First-principles data

r²SCAN run on cubic BaSrBiScO₆ (No. 216) finished: volume = 14 Å³/atom
r²SCAN run on rhombohedral ordered Cs₁.₅Li₁.₅As (No. 166) finished: volume = 34 Å³/atom
HSEsol run on RbNbS3 (P63mc) finished: volume = 26 Å³/atom
r²SCAN+U run on trigonal Cr₂CCl₂ (No. 164) finished: volume = 16 Å³/atom